DFT results

ωB97M-V//ωB97X-D3(BJ) predicts that the gas-phase dissociation TiCl(OMe)⁺ → TiCl + OCH3⁺ (rearranged) (remark: not checked against measurements) has a dissociation energy at 0 K of 4.77 eV.
ωB97M-V//ωB97X-D3(BJ) predicts that cleavage of free CdBr$_{2}$⁺ into CdBr and Br with the charge retained on the Br fragment (remark: not checked against measurements) has a dissociation energy at 0 K of 4.68 eV.
ωB97M-V//ωB97X-D3(BJ) gives the gas-phase dissociation InMe(OtBu)⁺ → In(OtBu)⁺ + CH3 (remark: not checked against measurements) a dissociation energy at 0 K of 2.53 eV.
ωB97M-V//ωB97X-D3(BJ) predicts that cleavage of free RuO$_{3}$⁺ into RuO$_{2}$ and O with the charge retained on the O fragment (remark: not checked against measurements; unsure, as CCSD(T) disagrees; the double hybrid and the other functionals disagree) has a dissociation energy at 0 K of 6.54 eV.
ωB97M-V//ωB97X-D3(BJ) predicts that the gas-phase dissociation [(AlI3)2]⁻ (rearranged) → AlI3⁻ + AlI3 (remark: not checked against measurements) has a dissociation energy at 0 K of 1.50 eV.
ωB97M-V//ωB97X-D3(BJ) gives loss of F⁻ from gaseous CF$_{3}$Br⁻ to give CF$_{2}$Br (remark: not checked against measurements) a dissociation energy at 0 K of 2.70 eV.
ωB97M-V//ωB97X-D3(BJ) gives loss of F⁻ from gaseous NbFCl$_{2}$⁻ to give NbCl$_{2}$ (remark: not checked against measurements) a dissociation energy at 0 K of 4.26 eV.
ωB97M-V//ωB97X-D3(BJ) gives removal of one neutral fluorine atom from gaseous IrFCl⁻ to leave IrCl⁻ (remark: not checked against measurements; a ground state's spin is unsure) a dissociation energy at 0 K of 5.64 eV.
ωB97M-V//ωB97X-D3(BJ) gives the gas-phase dissociation SiBr(OMe)3⁺ → SiBr(OMe)2 + OCH3⁺ (rearranged) (remark: not checked against measurements) a dissociation energy at 0 K of 2.55 eV.
ωB97M-V//ωB97X-D3(BJ) gives the gas-phase dissociation HfCpBr2⁺ → HfCpBr⁺ + Br (remark: not checked against measurements) a dissociation energy at 0 K of 4.29 eV.
ωB97M-V//ωB97X-D3(BJ) predicts that the gas-phase dissociation Rh(Me-amd)(C2H4)2⁺ → Rh(C2H4)2⁺ + Me-amd (Me-amd: N,N'-dimethylacetamidinato) (remark: not checked against measurements; a ground state's spin is unsure) has a dissociation energy at 0 K of 3.49 eV.
ωB97M-V//ωB97X-D3(BJ) gives the gas-phase dissociation HfCl3(NHtBu)⁺ → HfCl2(NHtBu) + Cl⁺ (remark: not checked against measurements) a dissociation energy at 0 K of 9.55 eV.
ωB97M-V//ωB97X-D3(BJ) predicts that the gas-phase dissociation AlMe2(OSiMe3)⁺ → AlMe(OSiMe3)⁺ (rearranged) + CH3 (remark: not checked against measurements) has a dissociation energy at 0 K of 0.71 eV.
ωB97M-V//ωB97X-D3(BJ) predicts that loss of Br⁻ from gaseous TeO$_{2}$Br$_{2}$⁻ to give TeO$_{2}$Br (remark: not checked against measurements) has a dissociation energy at 0 K of 2.14 eV.
ωB97M-V//ωB97X-D3(BJ) predicts that removal of one neutral hydrogen atom from gaseous MnH$_{2}$⁻ to leave MnH⁻ (remark: not checked against measurements) has a dissociation energy at 0 K of 2.68 eV.
ωB97M-V//ωB97X-D3(BJ) predicts that the gas-phase dissociation ScMe3⁺ → ScMe2⁺ + CH3 (remark: not checked against measurements) has a dissociation energy at 0 K of 0.77 eV.
ωB97M-V//ωB97X-D3(BJ) gives gas-phase cleavage of the parent ion TiCl$_{3}$(NC$_{4}$H$_{8}$)⁺ into the fragment ion TiCl$_{2}$(NC$_{4}$H$_{8}$)⁺ and atomic Cl (ligand: pyrrolidino) (remark: not checked against measurements; the ion is at best metastable) a dissociation energy at 0 K of 3.12 eV.
ωB97M-V//ωB97X-D3(BJ) predicts that cleavage of free TaO$_{2}$Br⁺ into TaO$_{2}$ and Br with the charge retained on the Br fragment (remark: not checked against measurements) has a dissociation energy at 0 K of 5.22 eV.
ωB97M-V//ωB97X-D3(BJ) predicts that the gas-phase dissociation GaMe(NH2)2⁺ → GaMe(NH2)⁺ + NH2 (remark: not checked against measurements) has a dissociation energy at 0 K of 1.45 eV.
ωB97M-V//ωB97X-D3(BJ) predicts that the gas-phase reaction Mo(CO)5(OH2)⁻ (weakly bound complex) → Mo(CO)4(OH2)⁻ + CO (remark: not checked against measurements) has a dissociation energy at 0 K of 1.63 eV.
ωB97M-V//ωB97X-D3(BJ) predicts that the gas-phase dissociation SiCl2(OSiH3)⁻ → SiCl2⁻ + SiH3O (remark: not checked against measurements) has a dissociation energy at 0 K of 5.33 eV.
ωB97M-V//ωB97X-D3(BJ) gives the gas-phase dissociation Mo(EtCp)(NO)⁻ → Mo(EtCp)⁻ + NO (remark: not checked against measurements) a dissociation energy at 0 K of 3.58 eV.
ωB97M-V//ωB97X-D3(BJ) predicts that removal of one neutral hydrogen atom from gaseous C$_{2}$HF⁻ to leave C$_{2}$F⁻ (parent molecule: fluoroacetylene) (remark: not checked against measurements; the ion is at best metastable) has a dissociation energy at 0 K of 2.25 eV.
ωB97M-V//ωB97X-D3(BJ) gives the reaction RuF2(CO)⁺(g) → RuF2⁺(g) + CO(g) (remark: not checked against measurements) a dissociation energy at 0 K of 1.91 eV.